According to r2SCAN+rVV10, rhombohedral Y<sub>3</sub>CeTl<sub>4</sub>Se<sub>8</sub> (space group #166) has a fully spin-polarised energy range at the top of the valence band of 0.47 eV and an absolute difference between majority- and minority-spin CBM energies of 0.13 eV.